At the VASP (PBEsol with hybrid band edges) level, lithium-doped ZnO with a dopant concentration of 10^20 cm⁻³, annealed at 1100 °C after growth at 1300 °C, an anion share of 1 and a hydrogen partial pressure of 10^0 bar (remark: hydrogen from H2 or its compound with the anion, whichever gives it the lower chemical potential) shows an acceptor level of 0.400 eV.
At the HSE06+D3 level, AlCdBr<sub>3</sub>Cl (P-1) shows a formation energy of -1.16 eV/atom.
According to DFT-r2SCAN, LiMgPd (Amm2) (no spin) has a volume of 15.9 Å³/atom.
According to DFT-r2SCAN, Co<sub>4</sub>W<sub>2</sub>Rb<sub>3</sub>As<sub>6</sub> (I4/mmm) (no spin) has a formation energy of -0.32 eV/atom.